[r2SCAN with HSE06 band edges] rhombohedral Li₄Ta₃NbO₁₂ (R3, no. 146), N dopant on an O site, Wyckoff site 9b, x = 0.05, y = 0.34, z = 0.61: transition level above valence band (+3/+2) = 1.62 eV, transition level below conduction band (+3/+2) = 3.56 eV
[r2SCAN with HSE06 band edges] pseudobrookite MgTi₂O₅, Ni dopant on a Mg site (remark: further charges may be stable): transition level above valence band (+3/+2) = 0.44 eV, transition level below conduction band (+3/+2) = 4.04 eV, transition level above valence band (+2/+1) = 1.01 eV, transition level below conduction band (+2/+1) = 3.47 eV, transition level above valence band (+1/0) = 1.76 eV, transition level below conduction band (+1/0) = 2.72 eV
[HSE06 hybrid DFT] CuAu-ordered Ga₂SbAs (P-4m2, no. 115), C dopant on a Sb site: transition level above valence band (0/-1) = 0.02 eV, transition level below conduction band (0/-1) = 0.64 eV
[HSE06 hybrid DFT] tetragonal KCdSb (P4/nmm, no. 129), Sb-on-Cd antisite defect (remark: further charges may be stable): transition level above valence band (+1/0) = 0.36 eV, transition level below conduction band (+1/0) = 0.01 eV
[HSE06 hybrid DFT] Mo2O4(P2O7) (Pnma), interstitial Li (remark: further charges may be stable): transition level above valence band (+1/0) = 3.54 eV, transition level below conduction band (+1/0) = 0.68 eV
[r2SCAN with HSE06 band edges] monoclinic BaBiBS₄ (C2/m, no. 12), Pb dopant on a Bi site: transition level above valence band (+1/-1) = 0.90 eV, transition level below conduction band (+1/-1) = 1.89 eV
[HSE06 hybrid DFT] Zn4Te3Se (P-43m), Al on Zn's site: transition level above valence band (+1/0) = 2.07 eV, transition level below conduction band (+1/0) = 0.02 eV
[r2SCAN meta-GGA] monoclinic HfO2 (P21/c), Lu on Hf's site next to S on O's site (remark: the host may rearrange around Lu_Hf–S_O(+5); Lu_Hf–S_O(+5) may not be converged; a level of Lu_Hf–S_O may be missing): transition level above valence band (+5/+3) = 0.47 eV